Calculated properties

one-shot HSE06 on r2SCAN+rVV10 orbitals and geometries predicts that an unsupported 6-cation-layer HfO₂ (100) slab cleaved from the monoclinic P21/c phase (surface loading of 4 H₂O for every 27 Å² of each face) (remark: the same calculation in r2SCAN+rVV10 missed its lab check) has a surface energy σ (mean of both faces, relative to the crystal and free H2O at 0 K) of -0.61 J/m2 and a [E(slab + n H₂O) − E(bare slab) − n E(H₂O)]/n of -1.033 eV.
PBEsol on r2SCAN+rVV10 geometries gives an unsupported 8-cation-layer Hf₀.₅Zr₀.₅O₂ (111) slab cleaved from the monoclinic P21/c phase (Hf/Zr alternating plane by plane, lateral cell relaxed, areas of the unrelaxed cut, unpassivated) (remark: not checked against measurements) a surface energy σ (mean of both faces) of 1.30 J/m2, a relative energy ΔE referenced to monoclinic P21/c bulk of 248.1 meV per cation and an absolute value of the vacuum-level discontinuity across the film of 0.02 eV.
r2SCAN+rVV10 predicts that an unsupported 5-cation-layer ZrO₂ (111) slab cleaved from the monoclinic P21/c phase (clean film held at -3% biaxial lattice strain) (remark: not checked against measurements) has a surface energy σ (mean of both faces, relative to the equally strained crystal) of 1.48 J/m2, a ΔE vs. unstrained bulk m-phase (P21/c) of 493.4 meV per cation, an energy of the bulk counterpart under the same strain above the strain-free bulk P21/c phase of 64.1 meV per cation and an absolute value of the vacuum-level discontinuity across the film of 0.00 eV.